Calculated properties

formula	space group	case	theory	remark	result
ZrNbSe2Te2	P2/m	Bi substituting for Te, 1 in 8	r2SCAN+D3(BJ)	-	substitution energy 1.39 eV
orthorhombic AlAg	#42	copper atom occupying a silver lattice site (site 2 of 4), 1/12 substitution	PBEsol	doubtful: it relaxed to a cell whose proportions differ from the given one's by over 8%	substitution energy 0.00 eV
rhombohedral CuMg₂Ca₂	#166	-	PBEsol	-	density of states within about 0.2 eV of the Fermi level 0.572 states/eV per atom; shear modulus (Hill average) 18.52 GPa; Young's modulus (Hill average) 46.84 GPa; elastic constant C11 70.28 GPa; elastic constant C12 21.69 GPa; elastic constant C13 12.54 GPa
tetragonal ZnAgZr₄(101) surface	#123	thickness t = 9.4 Å	r2SCAN	-	surface energy 1.89 J/m²
MgCu2-type Al₂La	-	indium atom occupying an aluminum lattice site, 1/16 substitution	HSE06	-	substitution energy 0.02 eV
SrV3O7	Pmmn	Sn substituting for V (10-fold site), 1 in 12	PBEsol	-	calculated widest gap near the Fermi level 0.649 eV; calculated gap between filled and empty levels 0.649 eV
tetragonal PdMgSrGe₂	#119	-	MACE-MPA-0 (machine-learned potential)	-	formation energy -0.60 eV per atom
monoclinic Ag₂RhF₈(100) surface	#12	thickness t = 4.8 Å	SevenNet-0 (machine-learned potential)	-	surface energy 0.17 J/m²
monoclinic Cd₂CaSrP₃	#8	-	HSE06	-	mean distance from Sr to its 11 nearest neighbours 3.288 Å; mean distance from Ca to its 11 nearest neighbours 3.264 Å
trigonal W₃NbSe₅Te₃	#156	phosphorus atom occupying a selenium lattice site (site 3 of 5), 1/15 substitution	r2SCAN+rVV10	-	substitution energy 1.17 eV
monoclinic Au₃Ag₂Pd₅Mg₂	#12	-	vdW-DF-C09	-	density of states within about 0.4 eV of the Fermi level 0.366 states/eV per atom
orthorhombic RuTiSr₄O₈	#65	-	r2SCAN	-	magnetic moment 0.14 μB per atom